Computed values

hybrid DFT (HSE06) gives NbLiS3 (Amm2, No. 38) a calculated Eg of 0.79 eV.
hybrid DFT (HSE06) gives AlSc2N3 (Immm, No. 71) (uniaxial strain ∥ [010]: +3.6%, transverse dimensions constant) a calculated Eg of 1.64 eV.
r2SCAN-L predicts that Sn2TiBa3O9 (P-3m1, No. 164) has a calculated Eg of 2.87 eV.
hybrid DFT (HSE06) predicts that Zn3LaSi (P4mm, No. 99) has a calculated Eg of 0.00 eV.
hybrid DFT (HSE06) gives InGa2AlAs4 (I-4) a calculated Eg of 1.38 eV.
hybrid DFT (HSE06) gives YKSeTe (R3m, No. 160) a calculated Eg of 2.16 eV.
HISS gives SnCaSr2Te4 (P2/m, No. 10) a calculated Eg of 2.48 eV.
DFT-PBEsol predicts that Ga5Si (P-62m) (on the lattice of Al5Si) has a calculated Eg of 0.00 eV.
hybrid DFT (HSE06) predicts that GaInBP3 (P3m1, No. 156) (uniaxial strain ∥ [0001]: -3%, transverse dimensions constant) has a calculated Eg of 0.87 eV.
DFT (LDA) predicts that Pt2WTi3 (P4/mmm, No. 123) has a calculated Eg of 0.00 eV.
HSE12s predicts that PdPtNi2Ge2 (P4mm) has a calculated Eg of 0.00 eV.
mBEEF gives TiK2H5 (P4/mmm, No. 123) (at the lattice parameters of K2CrH5) a calculated Eg of 0.00 eV.
DD-r2SCANH predicts that Pb4At5I3 (Cm, No. 8) has a calculated Eg of 2.75 eV.
DD-r2SCANH predicts that strontium carbonate (R3m, No. 160) has a calculated Eg of 8.24 eV.
HISS gives Ga2InAlP3As (Cm, No. 8) a calculated Eg of 2.41 eV.
r2SCAN0 gives NiScAs (F-43m, No. 216) (-1.5% biaxial strain in (001), no Poisson relaxation) a calculated Eg of 1.40 eV.
HSEsol+SOC gives AuKNaAs (Ama2, No. 40) a calculated Eg of 1.15 eV.
hybrid DFT (HSE06) predicts that MoVC2 (R3m, No. 160) has a calculated Eg of 0.00 eV.
DFT (r2SCAN) predicts that Pb2TlRbCl6 (R3, No. 146) has a calculated Eg of 3.39 eV.
hybrid DFT (HSE06) gives Cd4SnTe5 (Imm2) a calculated Eg of 1.57 eV.
DD-RSH-CAM gives Zn3CdS3Se (R3m, No. 160) a calculated Eg of 3.14 eV.
hybrid DFT (HSE06) predicts that InRu2Y3 (P4/mmm, No. 123) (+1% equibiaxial strain in (110)) has a calculated Eg of 0.00 eV.
HISS gives GaInS2 (P21/m, No. 11) a calculated Eg of 1.64 eV.
hybrid DFT (HSE06) gives Ra3Sr3S2O4 (P-1) a calculated Eg of 3.28 eV.
AM05 predicts that ZnCu2 (Fd-3m) has a calculated Eg of 0.00 eV.
N12-SX predicts that PdMg2 (I4/mcm, No. 140) has a calculated Eg of 0.00 eV.
DFT-PBEsol gives BeNaP (P4/nmm, No. 129) a calculated Eg of 1.45 eV.
BEEF-vdW gives Cd3BeS2Se2 (R3m, No. 160) (+0.5% equibiaxial strain in (10-10)) a calculated Eg of 0.75 eV.
hybrid DFT (HSE06) gives 15R-zinc monosulfide (R3m, No. 160) a calculated Eg of 3.44 eV. In the lab, ZnS (β (cubic)) shows a band gap of 3.6 eV (direct).
MN12-SX gives Zn4Mg2S2TeSe3 (C2, No. 5) a calculated Eg of 2.46 eV.
HISS gives Mo3TaNb4 (P4/mmm, No. 123) a calculated Eg of 0.00 eV.
hybrid DFT (HSE06) predicts that Hf3Si5 (P-62m, No. 189) has a calculated Eg of 0.00 eV.